When Br₂O₂Sr₂Zn (C2/m) is calculated with r²SCAN-L, the formation energy is -2.4 eV/atom.

When IrNiPtZr (Pmmm) is calculated with r2SCAN, the formation energy is -0.8 eV/atom.

When CaO₄Ti₂ (Cmcm) is calculated with HSE06, the formation energy is -3.1 eV/atom.

We ran PET-OMAD-S (machine-learned potential) on Al₃Ca₂GaLa₂Si₄ (Cm) and found that its formation energy is -0.5 eV/atom.